{"compound": "ordered Ba₀.₅Sr₁.₅AuO₂I", "space_group": "Cm", "method": "hybrid DFT (HSE06)", "remark": "doubtful: it includes the strain energy of another functional's geometry", "formation energy referenced to the R-3m phases of Ba₂AuO₂I and Sr₂AuO₂I [meV atom⁻¹]": 5.703}
{"compound": "ordered Ba₁.₅Sr₀.₅AuO₂I", "space_group": "Cm", "method": "hybrid DFT (HSE06)", "remark": "doubtful: it includes the strain energy of another functional's geometry", "formation energy referenced to the R-3m phases of Ba₂AuO₂I and Sr₂AuO₂I [meV atom⁻¹]": 5.346}